First-principles data

- B-substituted wurtzite AlN (4.17% cation-site substitution), (0001) film, +2% epitaxial strain, one Al₄₆B₂N₄₈ SQS supercell: LDA (remark: the same calculation in r2SCAN+rVV10 missed its lab check) thickness-mode electromechanical coupling coefficient kt² 13.1 %